DFT results

At the HSE06 level, a neutral Nb vacancy in BaSnNb2O8 (P-1) (36-atom cell) shows a calculated widest DOS gap near the Fermi level E_F of 2.353 eV, a calculated energy gap between occupied and unoccupied states of 2.353 eV, a total spin moment per cell of 1 μ_B and a largest on-site spin moment of 0.321 μ_B. At the PBEsol level, ordered PbHgSe1.75S0.25 (P3m1) shows a formation enthalpy of -0.32 eV/atom. According to MS0, MoGe5N8 (Pmna) (far pair) (remark: doubtful: it includes the strain energy of another functional's geometry) has a pairwise interaction energy ΔE_int (positive = repulsive) of -0.213 eV. At the HSE06 level, the (110) surface of RuWO5 (Amm2) (5.4 Å film) shows an ionization potential of 7.32 eV. At the SevenNet-0 (machine-learned potential) level, Zn_Si in Ir3Si (I4/mcm) (1 in 8) shows a ΔE_sub of 1.68 eV. At the PBEsol level, Nb2O3 (C2/c) shows an atomic volume of 11.1 Å³ per atom. According to MACE-MPA-0 (machine-learned potential), Cs2GeCl5Br (I4mm) has a bulk modulus B of 6 GPa. At the r2SCAN level, H_i (q = 0) in YWO4 (C2/c) (24-atom cell, from the pure elements) shows an E_f of 0.22 eV. According to HSE06, Mn_Li (site 1 of 3) in Li7TaO6 (R3) (1 in 14) has a calculated widest DOS gap near the Fermi level E_F of 3.373 eV, a calculated energy gap between occupied and unoccupied states of 0.000 eV, a total spin moment per cell of 4 μ_B and a largest on-site spin moment of 4.482 μ_B. At the HSE06 level, stannite Cu2ZnSnS4 shows a calculated bandgap energy of 1.32 eV. At the r2SCAN+SOC level, Hf4Ta2Al3C3 (C2/c) shows a N(E) within ~0.4 eV of E_F of 0.310 states/eV per atom. At the LDA level, a SrPd2Sb(001) slab (Pnma) (9.5 Å film) (remark: doubtful: it includes the strain energy of another functional's geometry) shows a surface energy per unit area of 1.19 J/m². At the PBEsol level, Cs2AgCuBr6 (I4/mmm) shows an atomic volume of 30.3 Å³ per atom. At the PBEsol level, a LuBiO4(001) slab (P2/c) (5.4 Å film) shows a calculated bandgap energy of 1.15 eV. According to r2SCAN+rVV10, BaAlSnH (P3m1) has a hole effective mass m_h* harmonically averaged over directions of 0.220 m_e. At the SevenNet-l3i5 (machine-learned potential) level, ordered Nb3Mo0.75W0.25 (I4/mmm) shows a transverse elastic wave velocity in the polycrystal of 1.628 km s⁻¹ and a θ_D from the mean sound velocity of 211.4 K. At the HSE06+D3(BJ) level, SnPt2S6 (C2/m) shows a calculated bandgap energy of 1.88 eV. According to PBEsol, the (100) surface of Ta2NiGe (P21/m) (9.6 Å film) has a work function φ of 3.79 eV. According to SG4, the (010) surface of Sc6ZnAl5 (Cmmm) (14.2 Å film) has a N(E) within ~0.2 eV of E_F of 0.575 states/eV per atom. At the MACE-MPA-0+D3(BJ) (machine-learned potential) level, Al4In2PSb5 (Aem2) shows a formation enthalpy of -0.11 eV/atom. According to HSEsol, MgPtCuIn (F-43m) has a calculated bandgap energy of 0.00 eV. At the r2SCAN level, Ru_Co (next to 10 Co and 2 Cu) in Co6Cu (C2/m) (1 in 30) shows a N(E) within ~0.4 eV of E_F of 0.742 states/eV per atom, a spin polarisation in the vicinity of the Fermi level of -61.76 %, a total spin moment per cell of 55.05 μ_B and a largest on-site spin moment of 1.964 μ_B. According to PBEsol, C substituting for N in Co3N (P6322) (1 in 6) has a ΔE_sub of 0.39 eV. At the optPBE-vdW level, a LaIrSn3(100) slab (I4mm) (7.1 Å film) shows a N(E) within ~0.2 eV of E_F of 0.512 states/eV per atom.